Computed values

Q: What does r2SCAN0 give for trigonal B2O3 (P3_2, no. 145)?
A: The magnetic moment per atom is 0.00 μ_B/atom.

Task: estimate the PBE result for Y2MnRh3 (R-3m).
Answer: magnetic moment per atom 0.51 μ_B/atom

Q: What does r2SCAN give for Y2Pt3Cu14 (R32)?
A: The magnetic moment per atom is 0.00 μ_B/atom.

Task: estimate the r2SCAN result for monoclinic KCoMn2S4 (P2/c, no. 13) (remark: the magnetic order is undecided).
Answer: magnetic moment per atom 0.75 μ_B/atom